Relaxed structures from a DFT study of interstitial H near the interface of Al2O3 on In-terminated InAs(001)

They can include metastable forms and reference structures, such as a clean host or a free molecule. Learned potentials proposed many of the starting structures, and made any amorphous part.

A periodic cell (Al62As40H3In48O104, charge +1), relaxed in r2SCAN:
257
Lattice="12.2171 0 0 0 12.2171 0 -0.1269 -0.2775 28.9809" pbc="T T T"
In 2.676 0.146 0.305
In 11.94 9.052 0.429
In 6.165 2.877 0.523
In 8.948 6.16 0.542
In 6.364 8.816 0.507
In 9.193 11.897 0.659
As 4.526 7.39 1.649
As 4.378 1.476 1.841
As 1.461 10.552 1.76
As 10.802 1.377 1.9
As 1.71 4.69 1.864
As 7.537 4.525 2.011
As 7.413 10.644 2.033
As 10.599 7.489 2.054
H 2.556 5.686 2.643
In 3.015 8.984 3.226
In 9.153 2.968 3.34
In 9.051 9.083 3.44
In 0.056 12.035 3.437
In 2.975 2.979 3.466
In 5.953 6.009 3.457
In 12.122 6.011 3.489
In 5.882 12.18 3.466
As 7.581 1.438 4.862
As 10.659 4.401 4.95
As 1.522 7.535 4.899
As 7.526 7.535 4.931
As 4.45 10.503 4.887
As 10.639 10.583 4.928
As 1.484 1.409 4.955
As 4.492 4.474 5.006
In 9.082 5.981 6.405
In 12.165 9.03 6.436
In 2.993 12.067 6.45
In 9.075 12.105 6.426
In 6.082 2.941 6.455
In 12.159 2.891 6.498
In 2.978 6.019 6.515
In 6.033 9.057 6.463
As 4.544 1.381 7.945
As 10.617 7.483 7.937
As 10.582 1.4 7.979
As 1.443 4.45 7.991
As 7.584 4.477 7.969
As 4.551 7.522 8.004
As 1.451 10.57 7.959
As 7.556 10.591 7.977
In 2.993 2.901 9.468
In 9.078 2.948 9.506
In 12.08 5.926 9.514
In 6.056 5.962 9.536
In 9.08 9.011 9.465
In 3.034 9.096 9.469
In 6.049 12.117 9.542
In 12.118 12.077 9.47
As 1.501 7.483 10.855
As 1.424 1.396 10.986
As 4.532 4.374 11.011
As 7.59 7.49 11.039
As 10.612 10.544 10.972
As 7.561 1.462 11.056
As 10.579 4.402 11.104
As 4.495 10.621 11.056
In 2.957 5.953 12.408
In 0.03 9.009 12.365
In 9.108 -0.115 12.493
In 6.023 9.021 12.524
In 2.962 -0.029 12.574
In 12.108 2.819 12.596
In 9.104 5.998 12.639
In 6.017 2.914 12.667
As 4.384 7.506 13.92
As 10.837 7.513 13.912
As 1.445 4.437 13.981
As 1.41 10.579 13.976
As 7.494 10.67 13.95
As 10.654 1.231 14.199
As 4.46 1.394 14.229
As 7.465 4.54 14.208
In 9.204 9.156 15.165
In 8.775 2.598 15.383
In 3.189 3.294 15.532
In 0.001 5.944 15.531
In 2.926 9.142 15.527
In 5.727 6.006 15.646
H 8.229 7.712 15.638
In 12.002 11.672 15.729
In 5.886 11.882 15.727
O 7.196 1.337 16.011
O 4.731 10.093 16.124
O 10.995 9.903 16.264
O 4.009 5.015 16.519
O 10.871 5.113 16.743
O 6.379 7.547 16.932
O 1.382 6.709 16.986
O 3.768 7.706 17.138
O 1.179 0.069 17.224
Al 5.158 8.767 17.217
O 2.38 2.612 17.334
O 8.291 9.81 17.266
O 8.926 2.673 17.43
O 1.737 9.628 17.478
Al 3.027 6.104 17.588
O 9.736 7.728 17.594
Al 7.947 8.069 17.587
Al 9.785 5.95 17.738
Al 7.25 1.362 17.779
O 11.451 1.78 17.791
O 8.135 5.343 17.821
O 6.002 0.079 17.945
Al 0.921 1.68 17.921
Al 10.731 9.195 17.851
Al 1.322 8.072 18.124
O 8.65 0.465 18.45
Al 1.847 11.143 18.388
Al 8.658 10.957 18.53
Al 8.2 3.786 18.575
O 5.693 9.627 18.613
Al 9.973 1.757 18.709
O 6.71 2.795 18.739
O 10.419 10.665 18.799
O 11.991 8.456 18.911
O 3.413 11.479 18.934
Al 2.929 3.132 18.955
O 2.601 4.869 18.952
Al 5.09 11.24 18.997
O 2.418 7.35 19.301
O 7.559 7.714 19.317
O 5.5 5.135 19.436
O 10.017 5.892 19.481
O 1.589 2.118 19.585
O 9.195 3.052 19.866
Al 6.371 6.511 19.894
O 0.771 11.525 19.881
Al 5.779 3.547 20.05
O 8.028 10.229 19.96
O 4.217 2.641 20.087
Al 11.179 11.517 20.149
Al 6.563 9.163 20.197
O 10.602 0.942 20.309
O 0.227 6.176 20.336
Al 1.938 5.695 20.42
O 5.263 7.827 20.364
O 11.541 3.391 20.481
Al 11.125 5.038 20.529
Al 3.552 7.916 20.527
Al 11.63 7.818 20.558
Al 9.063 6.615 20.84
O 5.542 10.792 20.77
Al 0.832 2.792 21.022
O 9.889 8.162 20.962
O 7.458 6.078 21.244
O 2.973 9.421 21.23
Al 1.529 -0.064 21.412
Al 10.084 2.403 21.36
Al 8.923 9.736 21.43
O 3.09 6.519 21.495
O 10.602 10.537 21.521
O 3.284 0.086 21.628
Al 4.212 1.648 21.638
O 6.677 3.59 21.58
O 1.718 4.22 21.567
O 5.912 1.091 21.656
O 10.11 5.519 21.872
O 7.349 8.812 21.937
Al 4.082 10.655 21.924
O 0.296 8.272 21.957
O 0.828 1.404 22.099
Al 6.591 11.739 22.232
O 8.759 1.684 22.344
O 8.273 11.165 22.358
Al 1.656 9.326 22.499
O 0.846 10.929 22.47
Al 7.061 2.181 22.6
Al 7.08 5.152 22.712
O 3.804 2.706 22.933
O 10.975 2.98 22.933
O 5.274 5.182 22.993
Al 4.029 6.425 22.955
Al 11.418 10.758 23.09
O 4.823 7.933 23.192
O 5.359 10.941 23.175
Al 1.502 4.562 23.347
Al 8.978 0.214 23.436
O 0.133 5.602 23.391
Al 6.542 8.167 23.39
O 10.855 0.218 23.497
O 8.45 4.331 23.509
Al 12.068 1.696 23.632
Al 10.452 4.946 23.577
O 3.019 10.389 23.597
O 7.145 0.582 23.779
Al 0.018 7.412 23.768
O 1.805 8.202 23.822
Al 4.772 3.745 23.899
O 2.843 5.561 24.027
O 7.235 6.626 23.972
O 6.311 2.851 24.182
O 11.495 9.349 24.159
O 1.052 3.145 24.301
O 10.477 6.715 24.293
Al 4.259 11.321 24.445
Al 2.716 9.143 25.027
O 6.605 9.095 24.977
O 8.952 11.386 24.96
O 4.485 0.701 25.069
Al 8.343 3.629 25.111
O 0.677 0.861 25.192
Al 6.453 1.285 25.304
O 10.071 4.135 25.335
O 4.506 4.52 25.546
Al 7.509 10.501 25.528
Al 3.405 5.942 25.698
O 0.372 7.488 25.674
Al 7.35 6.418 25.76
O 3.599 7.735 25.776
O 4.233 10.154 25.775
O 8.141 1.998 25.866
Al 1.288 2.429 25.888
Al 12.012 9.235 25.872
Al 10.481 6.886 26.024
O 1.472 10.085 25.969
O 7.281 4.633 26.158
Al 5.236 8.438 26.177
O 6.458 11.756 26.219
Al 0.75 11.706 26.313
O 11.428 10.893 26.358
O 8.775 7.149 26.474
Al 9.762 11.197 26.533
Al 4.088 1.411 26.643
O 5.881 6.872 26.565
O 5.647 2.253 26.745
O 2.737 2.386 26.765
Al 5.687 4.064 26.755
Al 10.867 4.017 26.886
O 8.462 10.028 26.936
O 0.059 2.954 27.035
O 10.779 8.424 26.972
O 2.311 5.636 27.054
O 11.44 5.675 27.057
Al 5.122 10.99 27.106
Al 0.775 6.586 27.164
Al 8.656 1.77 27.55
O 4.046 -0.023 27.743
O 9.733 0.326 27.658
Al 9.126 8.609 27.743
O 5.537 9.417 27.721
O 0.963 0.232 27.919
O 9.898 2.951 27.922
H 9.19 5.152 28.036
O 5.065 4.267 28.395
In 11.549 1.559 28.464
O 0.982 7.566 28.544
O 7.553 1.361 28.82
In 3.295 5.319 28.946
O 8.062 7.787 28.93
O 10.035 9.843 28.935

A periodic cell (Al62As40H3In48O104, charge +1), relaxed in r2SCAN:
257
Lattice="12.2171 0 0 0 12.2171 0 -0.1269 -0.2775 28.9809" pbc="T T T"
O 10.155 10.03 0.012
In 2.694 0.19 0.317
In 6.37 8.83 0.513
In 11.96 8.997 0.45
In 6.163 2.961 0.553
In 8.96 6.147 0.552
In 9.233 11.843 0.625
H 2.11 5.034 0.983
As 1.097 4.05 1.664
As 1.434 10.583 1.745
As 4.372 1.538 1.848
As 4.526 7.438 1.756
As 10.725 1.335 1.931
As 7.417 10.65 2.03
As 7.548 4.553 2.069
As 10.631 7.432 2.075
In 2.91 9.026 3.267
In 5.853 -0.026 3.44
In 9.122 2.929 3.385
In 2.835 2.992 3.407
In 12.164 5.82 3.386
In 9.058 9.049 3.415
In 5.957 5.975 3.526
In 0.012 12.035 3.456
As 1.474 7.439 4.837
As 7.534 1.411 4.883
As 7.514 7.548 4.944
As 4.432 10.504 4.874
As 10.611 10.551 4.93
As 1.458 1.389 4.972
As 10.626 4.39 4.967
As 4.39 4.454 4.963
In 6 2.92 6.43
In 9.052 5.966 6.411
In 12.134 8.957 6.395
In 9.049 12.079 6.43
In 12.121 2.873 6.503
In 2.942 6.013 6.515
In 6.004 9.06 6.464
In 2.967 12.045 6.456
As 7.526 4.453 7.94
As 10.59 7.458 7.944
As 1.416 10.518 7.926
As 4.504 1.362 7.955
As 10.554 1.377 7.981
As 1.415 4.435 7.99
As 4.526 7.51 7.995
As 7.529 10.577 7.986
In 2.962 2.891 9.473
In 9.037 2.935 9.487
In 6.029 5.946 9.528
In 12.059 5.907 9.518
In 9.06 8.997 9.467
In 3.007 9.081 9.463
In 12.099 12.041 9.451
In 6.027 12.109 9.546
As 1.481 7.468 10.855
As 1.397 1.37 10.975
As 4.51 4.362 11.01
As 7.567 7.472 11.032
As 10.594 10.529 10.971
As 4.471 10.607 11.049
As 7.541 1.452 11.059
As 10.546 4.381 11.093
In 2.941 5.942 12.41
In 0.016 8.999 12.365
In 6.007 9.011 12.517
In 9.095 12.092 12.491
In 2.946 -0.039 12.57
In 12.086 2.802 12.584
In 9.088 5.987 12.634
In 6.001 2.907 12.667
As 4.372 7.497 13.917
As 10.823 7.5 13.909
As 7.482 10.656 13.946
As 1.428 4.419 13.974
As 1.398 10.57 13.974
As 10.643 1.22 14.197
As 4.447 1.383 14.226
As 7.453 4.532 14.206
In 9.202 9.154 15.165
In 8.77 2.595 15.379
In 3.18 3.288 15.527
In -0.004 5.937 15.526
In 2.924 9.139 15.522
In 5.723 6.004 15.644
H 8.229 7.709 15.647
In 11.999 11.671 15.731
In 5.882 11.879 15.725
O 7.192 1.333 16.009
O 4.728 10.089 16.122
O 10.993 9.899 16.264
O 4.003 5.01 16.508
O 10.872 5.107 16.744
O 6.377 7.543 16.931
O 1.379 6.708 16.981
O 3.767 7.701 17.135
O 1.18 0.068 17.222
Al 5.156 8.764 17.216
O 2.382 2.61 17.335
O 8.293 9.808 17.265
O 8.927 2.67 17.425
O 1.738 9.627 17.473
Al 3.024 6.1 17.576
O 9.74 7.725 17.594
Al 7.949 8.065 17.581
Al 9.787 5.948 17.737
Al 7.252 1.36 17.778
O 11.454 1.778 17.79
O 8.136 5.341 17.817
O 6.004 0.076 17.944
Al 0.924 1.679 17.923
Al 10.731 9.193 17.853
Al 1.32 8.072 18.118
O 8.653 0.463 18.447
Al 1.849 11.142 18.385
Al 8.661 10.956 18.528
Al 8.204 3.784 18.572
O 5.693 9.623 18.612
Al 9.976 1.755 18.707
O 6.715 2.792 18.738
O 10.423 10.665 18.8
O 2.605 4.871 18.945
O 11.994 8.459 18.912
O 3.416 11.475 18.931
Al 2.934 3.132 18.955
Al 5.093 11.237 18.996
O 2.416 7.356 19.297
O 7.564 7.714 19.315
O 5.508 5.133 19.44
O 10.017 5.887 19.479
O 1.594 2.12 19.587
O 9.2 3.05 19.863
Al 6.378 6.51 19.895
O 0.777 11.526 19.879
O 8.032 10.229 19.958
O 4.225 2.641 20.085
Al 5.79 3.545 20.052
Al 11.184 11.517 20.149
Al 6.569 9.163 20.195
O 10.609 0.943 20.308
O 0.231 6.184 20.334
Al 1.942 5.701 20.41
O 5.269 7.826 20.364
O 11.546 3.396 20.477
Al 11.131 5.043 20.527
Al 3.556 7.923 20.517
Al 11.64 7.826 20.563
Al 9.071 6.622 20.835
O 5.547 10.792 20.768
Al 0.835 2.795 21.024
O 9.897 8.168 20.956
O 7.469 6.081 21.244
O 2.981 9.422 21.234
Al 1.536 -0.059 21.408
Al 10.093 2.405 21.359
Al 8.931 9.74 21.428
O 3.098 6.521 21.481
O 10.611 10.54 21.525
O 3.292 0.087 21.624
Al 4.223 1.646 21.634
O 6.696 3.587 21.578
O 1.721 4.227 21.559
O 5.923 1.089 21.657
O 10.126 5.537 21.873
O 7.358 8.815 21.937
Al 4.09 10.657 21.925
O 0.303 8.279 21.966
O 0.834 1.406 22.1
Al 6.601 11.738 22.232
O 8.772 1.687 22.347
O 8.281 11.172 22.35
Al 1.665 9.335 22.503
O 0.854 10.935 22.468
Al 7.074 2.177 22.601
Al 7.1 5.152 22.71
O 3.824 2.705 22.928
O 10.988 2.986 22.929
Al 4.052 6.42 22.927
O 5.292 5.178 22.977
Al 11.428 10.767 23.096
O 4.834 7.927 23.187
O 5.371 10.936 23.174
Al 1.509 4.573 23.335
Al 8.987 0.213 23.437
O 0.144 5.616 23.405
Al 6.55 8.166 23.387
O 10.861 0.223 23.502
O 8.478 4.346 23.51
Al 12.075 1.703 23.638
Al 10.463 4.964 23.578
O 3.026 10.403 23.603
O 7.16 0.587 23.785
Al 0.03 7.432 23.784
O 1.804 8.229 23.837
Al 4.797 3.741 23.889
O 2.854 5.577 24.003
O 7.243 6.629 23.976
O 6.342 2.86 24.183
O 11.504 9.37 24.179
O 1.076 3.148 24.28
O 10.494 6.736 24.301
Al 4.276 11.326 24.445
O 6.605 9.09 24.979
Al 2.702 9.179 25.048
O 8.954 11.37 24.951
O 4.517 0.7 25.065
Al 8.367 3.635 25.11
O 0.654 0.89 25.222
Al 6.491 1.29 25.321
O 10.094 4.147 25.334
O 4.525 4.534 25.523
Al 7.518 10.487 25.536
Al 3.43 5.963 25.654
O 0.401 7.515 25.693
Al 7.352 6.425 25.765
O 3.597 7.758 25.773
O 4.241 10.165 25.78
O 8.178 2.016 25.889
Al 1.316 2.453 25.876
Al 12.017 9.265 25.893
Al 10.488 6.898 26.032
O 1.468 10.136 26.004
O 7.297 4.644 26.144
Al 5.235 8.452 26.167
O 6.478 11.75 26.233
O 11.416 10.908 26.408
Al 0.715 11.763 26.384
O 8.783 7.141 26.486
Al 9.744 11.21 26.535
Al 4.113 1.408 26.635
O 5.866 6.875 26.563
O 5.659 2.264 26.731
O 2.769 2.387 26.738
Al 5.708 4.061 26.726
Al 10.91 4.031 26.87
O 8.477 9.995 26.931
O 0.159 3.072 27.034
O 2.362 5.669 27.042
O 10.796 8.421 26.989
O 11.445 5.701 27.065
Al 5.133 10.994 27.114
Al 0.792 6.589 27.166
Al 8.714 1.787 27.588
O 4.063 -0.015 27.749
O 9.608 0.261 27.704
O 5.529 9.411 27.727
Al 9.135 8.589 27.762
O 10.015 2.928 27.934
O 0.962 0.325 27.977
H 9.145 5.087 28.056
O 5.106 4.335 28.363
O 1.035 7.513 28.583
In 11.81 1.893 28.719
O 7.551 1.52 28.834
In 3.524 5.647 28.813
O 8.04 7.755 28.926

A periodic cell (Al62As40H3In48O104, net moment 1 μB), relaxed in r2SCAN:
257
Lattice="12.2171 0 0 0 12.2171 0 -0.1269 -0.2775 28.9809" pbc="T T T"
In 2.675 0.188 0.37
In 6.204 8.729 0.541
In 11.942 9.041 0.49
In 8.918 6.184 0.6
In 9.251 11.755 0.692
In 6.176 3.108 0.752
As 1.562 3.756 1.31
As 4.313 7.248 1.571
H 0.731 5.042 1.83
As 1.443 10.591 1.817
As 10.68 1.333 1.918
As 4.442 1.489 1.891
As 7.337 10.617 1.981
As 10.576 7.519 2.118
As 7.542 4.694 2.238
In 3.104 8.979 3.175
In 9.14 2.968 3.4
In 8.98 9.116 3.449
In 2.975 2.962 3.472
In 5.822 6.225 3.479
In -0.003 12.082 3.468
In 5.922 12.18 3.495
In 12.15 6.065 3.55
As 7.55 1.47 4.92
As 1.541 7.623 4.913
As 4.428 10.549 4.906
As 10.587 10.604 4.949
As 1.441 1.452 4.982
As 10.639 4.452 4.984
As 4.417 4.558 4.981
As 7.487 7.601 4.999
In 5.999 2.995 6.436
In 9.037 6.009 6.422
In 12.134 9.061 6.438
In 12.127 2.946 6.525
In 2.922 6.07 6.535
In 5.999 9.131 6.502
In 2.964 12.1 6.455
In 9.059 12.141 6.46
As 10.588 7.512 7.949
As 4.504 1.421 7.959
As 10.569 1.437 8.01
As 1.417 4.49 8.027
As 7.524 4.503 7.973
As 4.527 7.556 8.023
As 1.421 10.604 7.972
As 7.536 10.64 8.022
In 2.97 2.937 9.487
In 9.038 2.985 9.501
In 6.024 5.996 9.55
In 12.045 5.966 9.528
In 9.064 9.043 9.477
In 3.007 9.129 9.473
In 12.106 12.112 9.487
In 6.023 -0.046 9.555
As 1.476 7.517 10.867
As 1.41 1.426 11.01
As 4.513 4.402 11.035
As 7.575 7.514 11.049
As 10.596 10.577 10.988
As 7.542 1.503 11.077
As 10.547 4.428 11.113
As 4.473 10.658 11.06
In 2.926 5.977 12.409
In 0.015 9.046 12.375
In 9.094 -0.08 12.497
In 6.011 9.057 12.512
In 2.956 0.003 12.586
In 12.085 2.851 12.598
In 9.086 6.025 12.649
In 6.003 2.947 12.686
As 4.366 7.538 13.9
As 10.831 7.532 13.918
As 7.484 10.695 13.95
As 1.433 4.451 13.992
As 1.402 10.612 13.984
As 10.642 1.261 14.207
As 4.461 1.411 14.249
As 7.453 4.571 14.23
In 9.209 9.191 15.151
In 8.773 2.633 15.396
In 3.18 3.305 15.538
In -0.009 5.958 15.533
In 2.929 9.166 15.512
In 5.688 6.038 15.626
H 8.226 7.752 15.646
In 11.999 11.709 15.733
In 5.895 11.896 15.741
O 7.208 1.352 16.028
O 4.733 10.109 16.126
O 11.001 9.927 16.257
O 4.003 5.024 16.522
O 10.838 5.127 16.721
O 6.376 7.558 16.922
O 1.38 6.702 16.99
O 3.769 7.709 17.112
O 1.193 0.075 17.224
Al 5.152 8.776 17.212
O 2.399 2.603 17.347
O 8.283 9.844 17.251
O 8.958 2.69 17.44
O 1.758 9.63 17.481
Al 3.028 6.11 17.601
O 9.738 7.749 17.58
Al 7.948 8.102 17.554
Al 9.785 5.973 17.744
Al 7.276 1.361 17.793
O 11.482 1.798 17.793
Al 10.751 9.202 17.837
Al 0.947 1.678 17.945
O 8.143 5.356 17.892
O 6.041 0.07 17.971
Al 1.343 8.072 18.117
Al 1.87 11.148 18.381
O 8.686 0.476 18.453
Al 8.669 10.967 18.528
Al 8.231 3.783 18.601
O 5.682 9.625 18.617
Al 10.008 1.767 18.712
O 6.747 2.789 18.751
O 10.431 10.663 18.791
O 12.005 8.447 18.888
O 3.436 11.507 18.913
Al 2.958 3.12 18.961
O 2.62 4.852 18.957
Al 5.107 11.24 19.015
O 2.458 7.329 19.269
O 7.569 7.739 19.282
O 5.511 5.124 19.434
O 10.085 5.928 19.476
O 1.622 2.116 19.615
Al 6.418 6.496 19.842
O 9.25 3.067 19.879
O 0.789 11.532 19.863
Al 5.803 3.541 20.046
O 8.03 10.244 19.957
O 4.256 2.616 20.07
Al 11.198 11.516 20.136
Al 6.578 9.148 20.183
O 10.64 0.946 20.302
O 0.272 6.169 20.326
O 5.296 7.796 20.344
Al 1.973 5.677 20.427
O 11.596 3.385 20.502
Al 11.172 5.029 20.511
Al 11.635 7.799 20.527
Al 3.587 7.9 20.503
Al 9.111 6.606 20.845
O 5.548 10.756 20.796
O 9.897 8.167 20.946
Al 0.888 2.803 21.068
O 7.505 6.052 21.195
O 2.982 9.404 21.175
Al 1.544 -0.059 21.398
Al 10.138 2.396 21.371
Al 8.932 9.731 21.419
O 3.129 6.509 21.477
O 10.594 10.556 21.503
O 3.299 0.063 21.601
O 5.967 1.063 21.612
Al 4.258 1.602 21.608
O 6.741 3.572 21.552
O 1.765 4.236 21.604
O 10.17 5.521 21.859
O 0.278 8.294 21.915
O 7.362 8.795 21.914
Al 4.075 10.623 21.933
O 0.855 1.398 22.121
Al 6.584 11.71 22.246
O 8.81 1.661 22.34
O 0.85 10.925 22.431
O 8.267 11.129 22.381
Al 1.659 9.31 22.453
Al 7.108 2.153 22.562
Al 7.134 5.125 22.67
O 3.899 2.667 22.895
Al 4.086 6.394 22.924
O 11.018 2.979 22.951
O 5.333 5.148 22.974
Al 11.431 10.759 23.062
O 4.845 7.916 23.165
O 5.298 11.029 23.211
Al 9.008 0.18 23.436
Al 1.578 4.622 23.393
O 0.168 5.615 23.433
Al 6.559 8.14 23.357
O 10.872 0.205 23.502
O 8.526 4.347 23.491
O 2.99 10.299 23.532
Al 10.5 4.96 23.572
Al 12.096 1.696 23.657
O 7.177 0.579 23.762
Al 0.011 7.438 23.786
O 1.757 8.185 23.776
Al 4.839 3.701 23.881
O 7.27 6.604 23.907
O 2.952 5.593 24.047
O 6.415 2.841 24.147
O 11.454 9.379 24.14
O 1.17 3.157 24.285
O 10.467 6.722 24.272
Al 4.105 11.313 24.441
O 6.573 9.059 24.94
Al 2.582 9.139 25.027
O 8.911 11.38 24.986
O 3.792 0.62 25.079
Al 8.421 3.644 25.091
O 0.608 0.947 25.255
Al 6.685 1.291 25.323
O 10.135 4.153 25.336
O 4.52 4.383 25.535
Al 7.451 10.479 25.496
Al 3.652 6.006 25.729
Al 7.248 6.359 25.683
O 0.361 7.576 25.653
O 3.46 7.802 25.802
O 4.177 10.136 25.752
O 8.272 2.025 25.884
Al 1.366 2.468 25.878
Al 11.921 9.283 25.87
O 1.385 10.166 25.924
Al 10.385 6.882 26.001
O 7.279 4.591 26.121
Al 5.125 8.46 26.079
O 6.329 11.753 26.084
O 5.602 6.746 26.222
O 11.352 10.94 26.425
Al 0.67 11.771 26.368
O 5.613 2.094 26.524
O 8.65 7.068 26.461
Al 4.042 1.311 26.622
Al 9.663 11.169 26.599
Al 5.741 3.868 26.686
O 10.615 8.452 26.833
O 2.803 2.484 26.906
Al 10.99 4.056 26.859
O 2.324 5.612 26.906
O 8.338 9.991 26.934
O 0.29 3.186 27.047
O 11.431 5.752 27.033
Al 0.816 6.637 27.087
Al 5.073 10.939 27.09
Al 8.765 1.836 27.625
Al 9.017 8.564 27.718
O 5.522 9.343 27.656
O 4.07 -0.053 27.802
O 9.434 0.212 27.763
O 0.995 0.342 27.936
O 10.153 2.883 27.897
H 9.206 5.053 28.161
O 5.048 4.102 28.286
In 2.933 4.167 28.301
O 0.931 7.684 28.427
O 7.481 1.851 28.733
In 11.928 1.927 28.779
O 7.932 7.738 28.898
O 10 9.727 28.905
